Computed values

- Ga2O3 glass, reaction Ga-O + NH3 → Ga-NH2 + H-O of one molecule with one Ga-O bond, for one 1.78 Å Ga–O bond chosen for its low-energy transition state, attacked Ga coordinated by 4 O, leaving O by 2 Ga, Ga–O–Ga angle 140°: PBE0-D3(BJ) on r2SCAN+rVV10 geometries (remark: barely checked against measurements; a learned potential made the glass; other bonds change too; probably about 0.2 eV too low, to judge by coupled cluster on molecules; the search is unsure in glasses with a metal; the attacked bond doesn't fully break) E(TS) − E(free molecule) − E(empty glass) 0.29 eV, activation energy Ea from the lowest-energy pre-reaction state at the bond 0.42 eV
- Sc(C6H4O2)(H2O)4⁺ (aq), octahedral, singlet, ligand bound by 2 phenolic O; ligand, in any protonation state: catecholate: B3LYP-D4/C-PCM with no outer waters largest harmonic vibrational wave number ν̃ 3832 cm^-1
- zircon-type ZrSiO4, migration of the palladium interstitial, path: the lowest for long-range travel along one line, charge 0: HSE06 hybrid DFT (remark: not checked against measurements) activation barrier for hopping 0.03 eV
- zinc-blende GaAs in F-43m, Cu on Ga's site next to a vacancy of As, charge -1, atom: Ga with 3 As at 2.51 to 2.62 Å and 1 Ga at 2.95 Å, 2.0 Å from the defect: r2SCAN ΔSCF (remark: such values missed their lab check, which had only other elements; one k-point can split like atoms by about 0.3 eV) ΔBE(Ga 2p) vs. defect-free bulk -0.39 eV, Ga 2p BE shift due to initial-state effects, relative to the perfect lattice -0.25 eV, core-hole screening component of the gallium 2p XPS chemical shift vs. the defect-free crystal -0.14 eV
- P_Si with additional H near the SiO2/Si(001) interface of model 3, at a depth of 7.7 Å in the Si from interface 1: r2SCAN meta-GGA (remark: one site in one model; the passivant doesn't stay bonded at the defect; not checked against measurements) binding energy relative to an isolated H atom with the Fermi level at Si midgap (positive = bound) 1.23 eV, dissociation energy to release a free H atom with the Fermi level at the CBM of Si (positive if bound) 1.61 eV
- B-niobium pentoxide, nickel at the niobium position, using elemental reference phases for the atomic chemical potentials: HSE06 hybrid DFT (remark: a hybrid suits this metal reservoir poorly; not checked against measurements) formation energy ΔEf with the Fermi level at the center of the bandgap 8.04 eV, ground-state defect charge for EF − EV = Eg/2 -3 e, formation energy E_f of the defect with charge +3 for a Fermi level at the top of the valence band 5.65 eV, formation energy E_f of the defect with charge +1 for a Fermi level at the top of the valence band 7.88 eV, formation energy E_f of the defect with charge -2 for a Fermi level at the top of the valence band 12.55 eV, formation energy E_f of the defect with charge -3 for a Fermi level at the top of the valence band 14.16 eV
- interstitial H in amorphous In-W oxide (In:W = 5:1), charge -1, with H bonded to In at 1.78 Å, In at 2.16 Å, and 2.68 Å from the nearest O: r2SCAN meta-GGA (remark: a learned potential made the glass; this method's wavenumbers just missed their lab check) highest harmonic vibrational frequency of H 1581 cm^-1, Bader atomic charge of H -0.42 e
- CH3 adsorbed on Al-terminated Al3Ti(110) precovered with 10.7 C per nm², surface cell area 1.4 nm²: r2SCAN+rVV10//rev-vdW-DF2 (remark: the same calculation in rev-vdW-DF2 missed its lab check on clean surfaces; the surface itself rearranges; the layer rearranges into a lower form than its reference; the layer has a lower arrangement that the search missed; may include a further rebuilding of the surface) adsorption energy ΔE_ads (exothermic negative) -2.93 eV, adsorption energy penalty vs. the clean surface (positive = weaker binding) -1.18 eV
- beta-silicon nitride, oxygen-oxygen pair (O_i–O_i), spin-polarized, total moment 0 μB at charge state -2 and 1 μB at charge state -3, not the lowest-energy structure but a metastable one at charge state -2: HISS (remark: one charge is never the lowest (negative U); the pair isn't bound at some charges; this method missed its lab check) trap level Et − Ev (2−/3−) 3.97 eV, trap depth Ec − Et (2−/3−) 2.66 eV
- polar orthorhombic (Pca21) Hf0.5Zr0.5O2 with La on 6.25% of the cation sites and Ta on 6.25% of the cation sites, clamped to the polar phase's (001) plane at +2% biaxial strain, in its own lowest orientation, one quasi-random Hf14Zr14La2Ta2O64 cell: r2SCAN+rVV10 (remark: not checked against measurements) energy referenced to the polar Pca21 film -10.6 meV per formula unit
- lone Nb ad-atom on W(100): transition-state theory on r2SCAN+rVV10 (remark: this method missed its lab check on barriers; the slab's magnetism may be an artefact; the prefactor is assumed, and may be tenfold off) atomic exchange rate per path, adatom with surface atom, at 25 °C 8.8e-26 s⁻¹, atomic exchange rate per path, adatom with surface atom, at 100 °C 3.2e-18 s⁻¹, atomic exchange rate per path, adatom with surface atom, at 250 °C 1.4e-09 s⁻¹, atomic exchange rate per path, adatom with surface atom, at 400 °C 8.2e-05 s⁻¹
- hexagonal tantalum nitride in No. 189, migration of the tungsten interstitial: optB86b-vdW on r2SCAN geometries (remark: not checked against measurements; may not be converged with the cell's size) formation energy of the highest transition state for W migration, referenced to bulk W 12.08 eV
- cubic scandium oxide in No. 206, zirconium-aluminum pair (Zr_Sc–Al_Sc), charge +1, on the Sc site with 6 O at 2.12 Å and the Sc site with 6 O at 2.08 to 2.16 Å, atom: O with 1 Al at 2.01 Å, 1 Zr at 2.08 Å and 2 Sc at 2.20 Å, 2.0 Å from the defect: r2SCAN meta-GGA ground-state q_Bader(O) -1.44 e, O Bader charge variation ΔQ with respect to the perfect lattice -0.06 e
- bond scission in SiH2I2* yielding SiHI2* + H* on Si-terminated TaSi2(10-12) after adsorption of an additional 11.8 Si atoms nm⁻², surface cell area 1.53 nm²: rev-vdW-DF2 (remark: this method missed its lab check on clean surfaces' barriers) forward barrier Ea,fwd, referenced to the adsorbed reactant 0.46 eV, reverse reaction barrier with respect to separately adsorbed products 1.60 eV, ETS − E(gas-phase reactant) -0.24 eV
- bixbyite-phase In2O3(111) with a hydroxyl coverage of 3.4 bridging OH per nm², reaction O-InMe2* + N2O → O-InMe(OMe)* + N2 (oxidant's insertion; following O-H* + InMe3 → O-InMe2* + CH4; the grafted In is bonded to one O and one OH of the surface), 1.78 nm² supercell: r2SCAN+rVV10 length of the new indium–oxygen bond in the reaction product 2.08 angstrom, length of the new carbon–oxygen bond in the reaction product 1.42 angstrom
- As2Se3 glass, one HF molecule, at rest in the lowest-energy site of one cell, centered 2.83 Å from the nearest atom of the pristine glass, shortest contact H–Se 2.12 Å: r2SCAN+rVV10 (remark: a learned potential made the glass) highest harmonic frequency of the guest (host atoms fixed) 3160 cm^-1, harmonic vibrational frequency of the guest's 2nd highest mode with the glass atoms frozen 650 cm^-1, rigid-host harmonic frequency ω of guest mode 3 (in descending order of frequency) 600 cm^-1, harmonic wavenumber ν̃ of the 4th highest guest mode in a rigid glass matrix 220 cm^-1, harmonic wavenumber ν̃ of the 5th highest guest mode in a rigid glass matrix 100 cm^-1, harmonic wavenumber ν̃ of the 6th highest guest mode in a rigid glass matrix 90 cm^-1